Compound & Symmetry & Method & Result \\
\hline
ordered Mg$_{0.125}$Cd$_{0.875}$O & P3m1 & DFT (r2SCAN) & spontaneous polarisation 63.3 μC/cm²; switching barrier upper bound 24.2 meV/atom; polar well depth upper bound -12.2 meV/atom; ideal switching field upper bound 9.6 MV/cm; non-polar reference's energy above the crystal -12.2 meV/atom \\
calcium peroxide & Pna2$_{1}$ & DFT (r2SCAN) & spontaneous polarisation 2.4 μC/cm²; switching barrier upper bound 36.2 meV/atom; polar well depth upper bound 36.2 meV/atom; ideal switching field upper bound 305 MV/cm; non-polar reference's energy above the crystal 36.2 meV/atom \\
Sr$_{6}$Sc$_{2}$Al$_{4}$O$_{15}$ & C2 & DFT (r2SCAN) & spontaneous polarisation 5.9 μC/cm²; switching barrier upper bound 13.8 meV/atom; polar well depth upper bound 13.8 meV/atom; ideal switching field upper bound 42.8 MV/cm; non-polar reference's energy above the crystal 13.8 meV/atom \\
La$_{3}$TiO$_{6}$ & Cmc2$_{1}$ & r²SCAN+U & spontaneous polarisation 24.9 μC/cm²; switching barrier upper bound 123 meV/atom \\
MnIn2HfO6 & R3 & r²SCAN+U & spontaneous polarisation 92.8 μC/cm²; switching barrier upper bound 132 meV/atom; polar well depth upper bound 53.4 meV/atom; ideal switching field upper bound 64.9 MV/cm; non-polar reference's energy above the crystal 53.4 meV/atom \\
NaGdCoWO$_{6}$ & P2$_{1}$ & r²SCAN+U & spontaneous polarisation 18.0 μC/cm²; switching barrier upper bound 26.9 meV/atom \\
ordered Sc$_{0.25}$Al$_{0.75}$N & Cm & DFT (r2SCAN) & spontaneous polarisation 121 μC/cm²; switching barrier upper bound 231 meV/atom; polar well depth upper bound 70.1 meV/atom; ideal switching field upper bound 109 MV/cm; non-polar reference's energy above the crystal 70.1 meV/atom \\
α-PbO2-type magnesium hydride & - & DFT (r2SCAN) & spontaneous polarisation 0.0 μC/cm² \\
LaBiO$_{3}$ & C2/c & DFT (r2SCAN) & spontaneous polarisation 0.0 μC/cm² \\
strontium niobium oxynitride & Ima2 & DFT (r2SCAN) & spontaneous polarisation 29.0 μC/cm²; switching barrier upper bound 15.0 meV/atom; polar well depth upper bound 15.0 meV/atom; ideal switching field upper bound 9.7 MV/cm; non-polar reference's energy above the crystal 15.0 meV/atom \\
(NO$_{2}$)$_{2}$(S$_{3}$O$_{10}$) & Cc & r²SCAN+rVV10 & spontaneous polarisation 1.8 μC/cm²; switching barrier upper bound 3.6 meV/atom; polar well depth upper bound 3.6 meV/atom; ideal switching field upper bound 39.5 MV/cm; non-polar reference's energy above the crystal 3.6 meV/atom \\
CsGeB$_{3}$O$_{7}$ & Pna2$_{1}$ & DFT (r2SCAN) & spontaneous polarisation 1.2 μC/cm²; switching barrier upper bound 30.0 meV/atom; polar well depth upper bound 30.0 meV/atom; non-polar reference's energy above the crystal 30.0 meV/atom \\